At the r²SCAN+rVV10//rev-vdW-DF2 level, MoCl4* dissociation to MoCl3* + Cl* on C2H5/Mo(110) with 3.6 C2H5 species/nm² (1.12 nm² cell) (remark: the same calculation in rev-vdW-DF2 missed its lab check on clean surfaces' barriers; further bonds break past the saddle) shows a transition-state energy relative to the gas-phase reactant of -4.59 eV and a ΔETS relative to the clean surface (gas-phase reference for both) of 1.14 eV.
According to RPBE//rev-vdW-DF2, the reaction Ru(PhEt)(chd)* → Ru(cyclo[CH2CHCHCHCHCH])(PhEt)* + H* on Ru(0001) precovered with 5.0 H per nm² (1.59 nm² cell, PhEt: ethylbenzene, chd: 1,3-cyclohexadiene) (remark: the search may have missed a lower arrangement of the layer; any barrier to entering the layer is left out) has a transition-state energy relative to the gas-phase reactant of 1.26 eV.
According to RPBE//rev-vdW-DF2, the reaction Rh(acac)3* → Rh(acac)2* + acac* on Rh(111) precovered with 3.8 NH per nm² (1.57 nm² cell, acac: acetylacetonate) (remark: any barrier to entering the layer is left out; only an estimate, as no saddle converged) has a transition-state energy relative to the gas-phase reactant of 3.79 eV.